Computed values

compound  space group  system  functional  remark  volume [Å³ per atom]
CrAl3  I4/mmm  -1% uniaxial strain along [001]  DFT-PBEsol  not the ground state  14.3